Calculated properties

| compound | symmetry | system | functional | result |
|---|---|---|---|---|
| InAl₂N₃ | P3m1 | under biaxial strain of -4.5% in the (0001) plane, other dimensions fixed | PBEsol | lowest optical phonon at the zone centre (negative if imaginary) 90.66 cm⁻¹ |
| rock-salt SrO | Fm3̄m | under uniaxial strain of -1% in the [001] direction | rigid-ion Morse (force field) | energy relative to the unstrained cell 0.909 meV/atom; uniaxial stress, positive in tension -1.745 GPa |
| Ga₂InB₃P₆ | P3m1 | - | r2SCAN+rVV10 | calculated band gap 0.00 eV |
| Ca₂NF | P3̄m1 | - | LAK | volume 15.9 Å³/atom |
| Na₂ClBr | R3̄m | lattice parameters set to Ag₂ClBr values | LDA | calculated band gap 4.50 eV |
| Sn₂S₃Se | P3m1 | (112̄0)-plane biaxial strain: -3% | PET-OMat-S+D3(BJ) (machine-learned potential) | volume 22.4 Å³/atom |
| Li2AgAs | Cmcm | on the lattice of Li2AgSb | PBE | lowest optical phonon at the zone centre (negative if imaginary) -33.68 cm⁻¹ |
| SrCaScIrO₆ | F4̄3m | - | PBEsol | volume 12.4 Å³/atom |
| Li₆PBi | P6̄m2 | (0001)-plane biaxial strain: -0.75% | PBE | energy relative to the unstrained cell 0.647 meV/atom; mean in-plane stress, positive in tension -0.739 GPa |
| Mn₄Ni₃Pd | Im3̄m | - | WC | density of states within about 0.4 eV of the Fermi level 0.753 states/eV per atom; largest spin moment on one atom 3.438 μB |
| A15 Zr₃Au | - | - | LDA | density of states within about 0.2 eV of the Fermi level 1.056 states/eV per atom |
| Ru3RhCo2Al6 | Cmmm | +1.6% biaxial strain in the (001) plane | PBEsol | density of states within about 0.4 eV of the Fermi level 0.647 states/eV per atom; energy relative to the unstrained cell 7.481 meV/atom; mean in-plane stress, positive in tension 5.819 GPa |